(110) tetragonal La3Rh2B2N3 surface (I4/mmm) / DFT (r2SCAN) / γ_surf 1.18 J/m2
GdNiC2 (Amm2), (111) surface / DFT (r2SCAN) / H2 adsorption energy ΔE_ads in the molecular state from r2SCAN -0.17 eV
orthorhombic Ca2BiMnO6 (Cmc2_1) / hybrid DFT (HSE06) / calculated VBM–CBM gap 3.03 eV
tetragonal Sr16Rh8Ta7PO48 (I4/m) / r2SCANh / calculated SOC-corrected band gap 2.03 eV / density ρ 7.28 g cm⁻³ / energy above the convex hull of competing phases 57 meV/atom